Simulation summary

Compound  Space group  Method  Bulk modulus K [GPa]
B20 AlPt  No. 198  PET-OMat-S (machine-learned potential)  183
CsKO8BrCl  R3m  DFT-PBEsol  15
Ru4Rh3Co5  P3m1  PET-OMat-S (machine-learned potential)  217
Sc8P2As2Bi3Sb  C2/m  PET-OMat-S (machine-learned potential)  72